First-principles data

compound	space group	method	remark	result
cubic BaH6Si	Fm-3m, No. 225	PET-MAD-S 1.6 (machine-learned potential)	-	single-crystal elastic constant C11 72.32 GPa; single-crystal elastic constant C12 5.19 GPa; single-crystal elastic constant C44 -0.85 GPa
Si3Sn	Fm-3m	SevenNet-l3i5 (machine-learned potential)	doubtful: the cell is unstable against strain in DFT	single-crystal elastic constant C11 56.96 GPa; single-crystal elastic constant C12 72.09 GPa; single-crystal elastic constant C44 -75.51 GPa
cubic AgAuInPd	F-43m, No. 216	MACE-MPA-0 (machine-learned potential)	-	single-crystal elastic constant C11 95.01 GPa; single-crystal elastic constant C12 109.1 GPa; single-crystal elastic constant C44 48.92 GPa
tetragonal Hg2MgPbTe4	I-42m, No. 121	PBEsol	-	single-crystal elastic constant C11 41.78 GPa; single-crystal elastic constant C12 33.40 GPa; single-crystal elastic constant C13 31.58 GPa; single-crystal elastic constant C33 42.96 GPa; single-crystal elastic constant C44 -1.48 GPa
trigonal Hg2Pb4Se5Te	P-3m1, No. 164	HSE06	-	single-crystal elastic constant C11 70.73 GPa; single-crystal elastic constant C12 50.88 GPa; single-crystal elastic constant C13 40.63 GPa; single-crystal elastic constant C33 78.06 GPa; single-crystal elastic constant C44 6.73 GPa
rhombohedral AsB2Ga2N3	R3m, No. 160	PET-OMAD-S (machine-learned potential)	-	single-crystal elastic constant C11 137.4 GPa; single-crystal elastic constant C12 270.7 GPa; single-crystal elastic constant C13 76.32 GPa; single-crystal elastic constant C33 461.6 GPa; single-crystal elastic constant C44 77.96 GPa
hexagonal AsBaCs	P-62m, No. 189	SevenNet-0 (machine-learned potential)	doubtful: the cell is unstable against strain in DFT	single-crystal elastic constant C11 3.14 GPa; single-crystal elastic constant C12 32.69 GPa; single-crystal elastic constant C13 11.76 GPa; single-crystal elastic constant C33 15.39 GPa; single-crystal elastic constant C44 4.64 GPa
trigonal MgSe3SnZn	P3m1, No. 156	PET-OMat-S (machine-learned potential)	-	single-crystal elastic constant C11 63.67 GPa; single-crystal elastic constant C12 65.64 GPa; single-crystal elastic constant C13 39.84 GPa; single-crystal elastic constant C33 96.39 GPa; single-crystal elastic constant C44 7.47 GPa
trigonal C4Nb2TaTi	P3m1, No. 156	r²SCAN	doubtful: the cell is unstable against strain in DFT	single-crystal elastic constant C11 248.8 GPa; single-crystal elastic constant C12 326.5 GPa; single-crystal elastic constant C13 62.75 GPa; single-crystal elastic constant C33 251.6 GPa; single-crystal elastic constant C44 83.34 GPa
tetragonal RhZr8	I4/mmm, No. 139	MACE-MPA-0 (machine-learned potential)	-	single-crystal elastic constant C11 63.54 GPa; single-crystal elastic constant C12 129.1 GPa; single-crystal elastic constant C13 77.80 GPa; single-crystal elastic constant C33 110.0 GPa; single-crystal elastic constant C44 32.95 GPa
tetragonal Cu5Ta3	P4/mmm, No. 123	EAM (force field)	-	single-crystal elastic constant C11 175.5 GPa; single-crystal elastic constant C12 51.60 GPa; single-crystal elastic constant C13 135.2 GPa; single-crystal elastic constant C33 200.8 GPa; single-crystal elastic constant C44 96.60 GPa
hexagonal Al6CuRh	P-6m2, No. 187	PET-OMat-S (machine-learned potential)	-	single-crystal elastic constant C11 130.3 GPa; single-crystal elastic constant C12 134.2 GPa; single-crystal elastic constant C13 55.34 GPa; single-crystal elastic constant C33 189.5 GPa; single-crystal elastic constant C44 23.07 GPa